Calculated properties

[DFT-r2SCAN] PdAu4In (C2/m): nearest neighbours (Au–Au) = 2.83 Å, nearest neighbours (Pd–In) = 2.87 Å
[DFT-r2SCAN] LaYAuSi3 (Fmmm): nearest neighbours (Si–Si) = 2.34 Å, nearest neighbours (Au–Si) = 2.37 Å, nearest neighbours (La–Si) = 3.16 Å, nearest neighbours (Y–Au) = 3.19 Å
[r2SCAN+rVV10] Cs4SeS (P4/mmm): nearest neighbours (Cs–S) = 3.52 Å, nearest neighbours (Cs–Se) = 3.59 Å
[r2SCAN+rVV10] C45H27EuO6 (P1): nearest neighbours (H–C) = 1.08 Å, nearest neighbours (C–O) = 1.25 Å, nearest neighbours (C–C) = 1.36 Å, nearest neighbours (Eu–O) = 2.41 Å
[r2SCAN+rVV10] CsTaS3 (Pnma): nearest neighbours (Ta–S) = 2.21 Å, nearest neighbours (Cs–S) = 3.53 Å
[DFT-r2SCAN] Y4GaCTe (Cmcm): nearest neighbours (Y–C) = 2.38 Å, nearest neighbours (Y–Ga) = 3.03 Å, nearest neighbours (Y–Te) = 3.09 Å
[r2SCAN+U+rVV10] MnTiCl6 (P-31m): nearest neighbours (Ti–Cl) = 2.36 Å, nearest neighbours (Mn–Cl) = 2.52 Å
[DFT-r2SCAN] MnNi2Pd8 (C2/m): nearest neighbours (Ni–Pd) = 2.60 Å, nearest neighbours (Mn–Pd) = 2.68 Å
[DFT-r2SCAN] Pd6AuZn3 (P21/m): nearest neighbours (Pd–Zn) = 2.55 Å, nearest neighbours (Pd–Pd) = 2.69 Å, nearest neighbours (Pd–Au) = 2.78 Å
[r2SCAN+rVV10] LiPbSeI (R3m): nearest neighbours (Li–Se) = 2.88 Å, nearest neighbours (Pb–Se) = 2.92 Å, nearest neighbours (Li–I) = 2.98 Å
[DFT-r2SCAN] La3Fe2Sn4 (C2/m): nearest neighbours (Fe–Sn) = 2.64 Å, nearest neighbours (La–Fe) = 3.21 Å, nearest neighbours (La–Sn) = 3.32 Å
[r2SCAN+rVV10] Cs3CrSe2S2 (Fmm2): nearest neighbours (Cr–S) = 2.10 Å, nearest neighbours (Cr–Se) = 2.29 Å, nearest neighbours (Cs–S) = 3.37 Å